Calculated properties

According to PET-MAD-S 1.6 (machine-learned potential), the (110) surface of hafnon (hafnium silicate) (9.4 Å film) has a γ_surf of 1.53 J/m².

According to PBEsol+D3(BJ), the (11-20) surface of wurtzite AlSb (space group P63mc) (13.0 Å film) (remark: doubtful: it includes the strain energy of another functional's geometry) has a γ_surf of 0.78 J/m².

According to r²SCAN, the (11-20) surface of Ni2Al5 (space group R-3m) (5.7 Å film) (remark: doubtful: it includes the strain energy of another functional's geometry) has a γ_surf of 1.46 J/m².

According to WC, the (010) surface of HfTiO4 (space group P21/c) (9.5 Å film) (remark: doubtful: it includes the strain energy of another functional's geometry) has a γ_surf of 1.13 J/m².